At the DFT-r2SCAN level, Hf<sub>3</sub>Ru<sub>4</sub>Zn (space group R-3m, no. 166) (+1% biaxial strain in the (0001) plane) shows a computed band-gap energy of 0.0 eV.
According to DFT-HSE06, Zr<sub>2</sub>FeSi<sub>2</sub> (space group C2/m, no. 12) (-0.5% uniaxial strain along [001]) has a computed band-gap energy of 0.0 eV.
At the rVV10 level, SrCaSCl2 (space group P2/m) shows a computed band-gap energy of 3.4 eV.
At the DFT-HSE06 level, Co2BiO6 (space group P-31m) shows a computed band-gap energy of 0.0 eV.